Computed values

formula; system; method; remark; result
Al(CH3)2Cl on Al/Cu-terminated η2-CuAl(001) (axis setting b < c < a); -; detailed balance with unit sticking on r²SCAN+rVV10//rev-vdW-DF2; the same calculation in rev-vdW-DF2 missed its lab check on binding energies; "lg(k_des/s⁻¹) at T = 200 °C -0.8; lg(k_des/s⁻¹) at T = 300 °C 2.5; lg(k_des/s⁻¹) at T = 400 °C 4.7"
CH3F on Al-terminated Ni2Al3(10-11); -; detailed balance with unit sticking on r²SCAN+rVV10//rev-vdW-DF2; the same calculation in rev-vdW-DF2 missed its lab check on binding energies; "lg(k_des/s⁻¹) at T = 200 °C 10.5; lg(k_des/s⁻¹) at T = 300 °C 11.1; lg(k_des/s⁻¹) at T = 400 °C 11.5"
AlH2(Me-amd) adsorbed on Al-terminated RuAl(100); Me-amd: N,N'-dimethylacetamidinate; detailed balance with unit sticking on r²SCAN+rVV10//rev-vdW-DF2; the same calculation in rev-vdW-DF2 missed its lab check on binding energies; lg(k_des/s⁻¹) at T = 400 °C -0.1
AlH2(acac) adsorbed on Al/Cu-terminated θ-CuAl2(101); acac: acetylacetonate; detailed balance with unit sticking on optB88-vdW//rev-vdW-DF2; the same calculation in rev-vdW-DF2 missed its lab check on binding energies; "lg(k_des/s⁻¹) at T = 200 °C 2.6; lg(k_des/s⁻¹) at T = 300 °C 5.6; lg(k_des/s⁻¹) at T = 400 °C 7.7"
CH3C(CH2)CH3 on Al-terminated D0₂₃-ZrAl3(110); -; detailed balance with unit sticking on r²SCAN+rVV10//rev-vdW-DF2; the same calculation in rev-vdW-DF2 missed its lab check on binding energies; "lg(k_des/s⁻¹) at T = 200 °C 8.6; lg(k_des/s⁻¹) at T = 300 °C 10.1; lg(k_des/s⁻¹) at T = 400 °C 11.2"